Simulation summary

- A15 Nb₃Si in Pm3̄n, no. 223, (111) in-plane biaxial strain of -2.4%: PBEsol reflectance at 589 nm 56.38 %, refractive index at 589 nm 3.641, extinction coefficient at 589 nm 3.442, refractive index at 193 nm 1.886, extinction coefficient at 193 nm 2.488
- AsO₂ (arsenic dioxide) in Im3̄m, no. 229: rev-vdW-DF2 reflectance at 589 nm 37.52 %, refractive index at 589 nm 1.014, extinction coefficient at 589 nm 1.561, refractive index at 193 nm 2.203, extinction coefficient at 193 nm 0.956
- Hf2Ru in I4/mmm, on the lattice of Nb2Ru: PBEsol reflectance at 589 nm 45.88 %, refractive index at 589 nm 3.584, extinction coefficient at 589 nm 2.340, refractive index at 193 nm 1.530, extinction coefficient at 193 nm 2.194
- Zr₄MoCo in I422, no. 97: PBEsol reflectance at 589 nm 63.63 %, refractive index at 589 nm 3.292, extinction coefficient at 589 nm 4.218, refractive index at 193 nm 0.922, extinction coefficient at 193 nm 2.426
- Ru₄IrPtNi₂Al₈ in Fmm2, no. 42: v2-sregTM reflectance at 589 nm 48.95 %, refractive index at 589 nm 2.749, extinction coefficient at 589 nm 2.736, refractive index at 193 nm 2.411, extinction coefficient at 193 nm 1.702
- MgMn₂Rh₃ in P4/mmm, no. 123: PBEsol reflectance at 589 nm 57.89 %, extinction coefficient at 589 nm 3.544, refractive index at 193 nm 0.948, extinction coefficient at 193 nm 1.924
- Co₅GaAs in P4/mmm, no. 123: r2SCAN reflectance at 589 nm 60.41 %, refractive index at 589 nm 2.199, extinction coefficient at 589 nm 3.462, refractive index at 193 nm 1.722, extinction coefficient at 193 nm 1.587
- Cu₂MnGeS₄ in I4̄2m, no. 121, (001) in-plane biaxial strain of +2%: PBEsol reflectance at 589 nm 33.80 %, refractive index at 589 nm 3.369, extinction coefficient at 589 nm 1.125, refractive index at 193 nm 1.944, extinction coefficient at 193 nm 1.569
- Pd4NiAgSn2 in P4/nmm: PBEsol reflectance at 589 nm 54.00 %, refractive index at 589 nm 2.078, extinction coefficient at 589 nm 2.932, refractive index at 193 nm 1.650, extinction coefficient at 193 nm 1.788
- VW₂ in P2₁/m, no. 11: r2SCAN (remark: doubtful: two programs disagree under PBEsol) reflectance at 589 nm 56.37 %, refractive index at 589 nm 3.420, extinction coefficient at 589 nm 3.438, extinction coefficient at 193 nm 3.170
- ZrNbCN in Pmma, no. 51, (001) in-plane biaxial strain of +0.5%: r2SCAN reflectance at 589 nm 41.09 %, refractive index at 589 nm 2.370, extinction coefficient at 589 nm 2.176, refractive index at 193 nm 2.310, extinction coefficient at 193 nm 2.312
- CrB-type niobium monoboride: AM05 reflectance at 589 nm 52.74 %, refractive index at 589 nm 3.203, extinction coefficient at 589 nm 3.073, refractive index at 193 nm 2.000, extinction coefficient at 193 nm 2.451